Computed values

Si(110), with one F on each top Si atom, etch step (*Si)SiF3 + Br(g) → *Si• + SiBrF3(g) (Br• breaking the last Si-Si back bond; once the site has reacted with 2 F2), 1.25 nm² cell | rev-vdW-DF2//r2SCAN+rVV10 (remark: not checked against measurements; without the halogen atom's spin-orbit coupling) | reactant adsorption energy before reaction (negative means binding): -0.16 eV | energy change of reaction, separated reactants to products after desorption: -2.77 eV | reaction energy before product desorption, relative to the separated reactants: -3.00 eV